{"compound": "BaPbSe2", "space_group": "P4/mmm", "method": "DFT-PBEsol", "remark": "doubtful: the cell and its end members may not have kept one structure", "mixing energy relative to BaSe and PbSe in the Fm3̄m structure [meV/atom]": 33.67}